{"compound": "cubic Na2PdH6", "space_group": "#225", "system": "(111) slab, 8.3-Å-thick slab", "method": "r2SCAN-L", "remark": "doubtful: it includes the strain energy of another functional's geometry", "surface formation energy [J/m²]": 0.21}
{"compound": "hexagonal FrYO2", "space_group": "#194", "system": "N replacing O (NO), 1 out of 16", "method": "HSE", "remark": "doubtful: it includes the strain energy of another functional's geometry", "substitution energy [eV]": 5.51}
{"compound": "Al5P2As2Sb", "space_group": "Cm", "system": "(010) surface, 4.0 Å film", "method": "HSE12s", "theoretical direct gap Eg,dir [eV]": 2.713}
{"compound": "MgZnTe2", "space_group": "Pna21", "system": "(010) surface, 17.7 Å film", "method": "HSE", "surface formation energy [J/m²]": 0.26}
{"compound": "monoclinic Hf2TaS4Se2", "space_group": "#12", "system": "freestanding sheet, layer count 1", "method": "LDA", "theoretical band gap [eV]": 0.00}
{"compound": "orthorhombic BaSrAl4S8", "space_group": "#21", "method": "HSE", "theoretical band gap [eV]": 4.87}
{"compound": "tetragonal TaVFe", "space_group": "#125", "method": "HSE12", "theoretical band gap [eV]": 0.00}
{"compound": "tetragonal Ru2IrCuAl4", "space_group": "#123", "method": "HSE", "density of states within about 0.4 eV of the Fermi energy [states/eV per atom]": 0.196}